formula & case & functional & remark & core-level Co 2p3/2 binding energy (from the Fermi level, calibrated to one measured line) [eV] \\
\hline
bare Co(0001) surface & surface Co atom (bonded to 9 Co, and to Cl of the adsorbate; 0.1 Å above the adsorbate-free surface's top heavy atom; one of 3 alike) beside reacted SiMe3Cl (split into C2H6Si (on Co), CH3 (on Co) and Cl (on Co)), coverage 1.19 per nm² & PBEsol ΔSCF on r2SCAN+rVV10 geometries & its lab check passed, but had no case like this; its calibration, in a metal, may not carry over; other products may be lower; about the mean of a spin-split line & 778.16 \\
bare CoSi2(111), ending in a Si-Co-Si trilayer & surface Co atom (bonded to 7 Si, and to Al of the adsorbate; 0.6 Å below the adsorbate-free surface's top heavy atom) beside reacted AlMe2Cl (split into CH3AlCl (on Co and Si) and CH3 (on Si)), coverage 0.91 per nm² & RPBE ΔSCF on r2SCAN+rVV10 geometries & its lab check passed, but had no case like this; its calibration, in a metal, may not carry over; other products may be lower & 778.57 \\